r²SCAN+D3(BJ) predicts that the (10-10) surface of IrCu3 (P63/mmc) (13.4 Å film) has a DOS within ~0.2 eV of EF of 0.918 states/eV per atom.

TM predicts that HfNiSi2 (No. 129) has a DOS within ~0.2 eV of EF of 0.597 states/eV per atom.

HISS predicts that Ni2Cu(001) surface (No. 141) (film thickness 15.7 Å) has a DOS within ~0.2 eV of EF of 0.146 states/eV per atom and a maximum site-projected spin moment of 0.933 μB.

DFT-HSE06 gives Ti2VSi2Ge(100) surface (No. 65) (film thickness 10.6 Å) a DOS within ~0.2 eV of EF of 0.423 states/eV per atom.

DFT-HSE06 predicts that a slab cut parallel to the (100) plane of HfRhSi (≈13 Å thick, Hf → Ti substitution at the outermost Hf sites) has a DOS within ~0.2 eV of EF of 0.321 states/eV per atom.

DFT-r2SCAN gives Co2PtNi(100) surface (No. 139) (film thickness 7.2 Å) a DOS within ~0.2 eV of EF of 0.917 states/eV per atom, a spin polarization ratio near the Fermi energy of -71.42 % and a maximum site-projected spin moment of 2.210 μB.

DFT-PBEsol gives TiPdAu2(100) surface (No. 59) (film thickness 7.0 Å) a DOS within ~0.2 eV of EF of 0.834 states/eV per atom.

DFT-HSE06 predicts that YAgCuIn(110) surface (No. 216) (film thickness 7.1 Å) has a DOS within ~0.2 eV of EF of 0.564 states/eV per atom.